DFT results

At the MACE-MPA-0+D3(BJ) (machine-learned potential) level, Mg₂BrI₃ (Pm) (uniaxial strain ε = -1.5% along [010]) shows an average volume per atom of 32.3 Å³/atom.
According to HSE06 hybrid DFT, HfWSi (P4/nmm) has an average volume per atom of 16.8 Å³/atom.
At the DFT (PBEsol) level, ZrV5 (Cmmm) shows an average volume per atom of 14.4 Å³/atom.
At the SCAN level, ZrRhAu₂ (P4/mmm) shows an average volume per atom of 16.8 Å³/atom.
According to HSE06 hybrid DFT, CrAgSe4 (P2/m) has an average volume per atom of 22.7 Å³/atom.
According to DFT (PBEsol), Si3Ge7 (R3m) (+1% biaxial strain in the (0001) plane) has an average volume per atom of 22.2 Å³/atom.
According to DFT-LDA, SnBiO₂Cl (I4mm) has an average volume per atom of 18.0 Å³/atom.
At the r2SCAN meta-GGA level, Ca₂SnTe₃ (Immm) shows an average volume per atom of 32.7 Å³/atom.
At the rVV10 level, Bi₃SbSe₄Te₂ (Cm) shows an average volume per atom of 31.5 Å³/atom.
According to DFT-LDA, Ga₆PSb₅ (P3m1) has an average volume per atom of 26.4 Å³/atom.
At the PET-OMAD-S (machine-learned potential) level, half-Heusler ZrPtSn (uniaxial strain ε = -3% along [001]) shows an average volume per atom of 20.9 Å³/atom.
According to r2SCAN+rVV10, Al₆N₅P (P31m) has an average volume per atom of 11.6 Å³/atom.
According to WC, Zn2Sn3O8 (C2/m) has an average volume per atom of 12.6 Å³/atom.
At the r2SCAN+D4 level, GaSb (at p = 4 GPa) shows an average volume per atom of 26.8 Å³/atom.
At the HSE06 hybrid DFT level, Sr₂HgAs₂ (Cmc2₁) shows an average volume per atom of 28.9 Å³/atom.
According to DFT (PBEsol), InAl₃Sb₂As₂ (Cm) has an average volume per atom of 27.2 Å³/atom.
According to DFT (PBEsol), YCoAl5 (P4/mmm) (+2% uniaxial strain along [100]) has an average volume per atom of 17.1 Å³/atom.
At the r2SCAN meta-GGA level, Ca₅MgTe₆ (P31m) shows an average volume per atom of 38.7 Å³/atom.
At the TM level, TaInS₂ (P6̄m2) (uniaxial strain ε = +1.2% along [0001]) shows an average volume per atom of 20.5 Å³/atom.
According to DFT-LDA, ZrNi₂Ag₃ (P6/mmm) has an average volume per atom of 15.7 Å³/atom.
At the r2SCAN meta-GGA level, HfIrPdIn (F4̄3m) shows an average volume per atom of 17.3 Å³/atom.
At the N12 level, Al₃BN₂P₂ (Pm) shows an average volume per atom of 12.7 Å³/atom.
According to HSE06 hybrid DFT, TiNi₂In (Fm3̄m) has an average volume per atom of 13.9 Å³/atom.
At the PET-MAD-S 1.6 (machine-learned potential) level, Cd₂OTe (P3m1) (at p = 1 GPa) shows an average volume per atom of 23.6 Å³/atom.
At the r2SCAN meta-GGA level, Ba₄RhAsBrCl (P2/m) shows an average volume per atom of 36.0 Å³/atom.
At the r2SCAN meta-GGA level, LiCuSc₂Se₄ (I4̄2m) shows an average volume per atom of 25.2 Å³/atom.
According to BEEF-vdW, Sc₃CoNi₂ (P4/mmm) has an average volume per atom of 15.8 Å³/atom.
At the DFT-LDA level, Rb2PdH6 (Fm-3m) shows an average volume per atom of 15.7 Å³/atom.
At the DFT (PBEsol) level, Sc₂InAlN₄ (Pm) shows an average volume per atom of 13.3 Å³/atom.
According to BEEF-vdW, V2Ni3 (I4/mmm) has an average volume per atom of 11.8 Å³/atom.
According to PET-MAD-S 1.6+D3(BJ) (machine-learned potential), SrSiAs2 (I-42d) has an average volume per atom of 24.9 Å³/atom.
At the r2SCAN meta-GGA level, Co₃N (P6₃22) (uniaxial strain ε = -0.75% along [0001]) shows an average volume per atom of 9.5 Å³/atom.